Q: What does DD-r²SCAN give for a nitrogen-for-oxygen substitution neighboring an aluminum-for-zinc substitution (N<sub>O</sub>–Al<sub>Zn</sub>) in InGaZnO<sub>4</sub> in P2/m (ordered cation sublattice, most stable configuration taken separately for each charge state) (remark: its two charges lie on unlike sites or axes; not checked against measurements)?
A: The transition level ε(1+/0) measured from the VBM is 2.03 eV, the d(E<sub>T</sub> − E<sub>V</sub>)/dp, +1/0 level is -22 meV/GPa and the pressure coefficient of the (+1/0) transition level relative to the conduction band, as depth below the CBM is 45 meV/GPa.

Q: What does r²SCAN-D4//ωB97X-D3(BJ) give for the gas-phase dissociative electron attachment e⁻ + BMe2(NSi2H6) → BMe(NSi2H6)⁻ (rearranged) + CH3 (remark: not checked against measurements)?
A: The thermodynamic threshold (T = 0 K) is 1.95 eV.

Task: estimate the r²SCAN+rVV10 result for the band of the C-Si stretch of SiH2 bonded to C and Cl (mixed with the skeletal bend at C bonded to four Si; one mode per cell) at the reacting site after the step SiH2Cl2(g) → SiH2Cl* + Cl* (at the two atoms of one dimer (bare Si and bare C)) on otherwise H-covered Si(001)-2×1 (2.4 nm² cell) (remark: the product may have lower forms).
Answer: vibrational frequency in the harmonic approximation 779 1/cm and harmonic frequency with H replaced by D 784 1/cm

Task: estimate the PBEsol + non-self-consistent spin-orbit coupling on rescaled r²SCAN geometries result for an isolated 1.19 nm thick (101) slab of WSi<sub>2</sub> in I4/mmm (12 atomic layers thick, terminated on each side by Si 0.99 Å above the next W plane before relaxation, current in the [1-1-1] direction at 300 K) (remark: not checked against measurements).
Answer: width-normalized ballistic conductance 6.26 G₀/nm, ballistic conductance per unit cross-sectional area 0.409 ×10¹⁵ S/m², bulk-normalized ballistic conductance per area 2.50 and bulk-normalized conductivity (CRTA, same τ as bulk) 1.12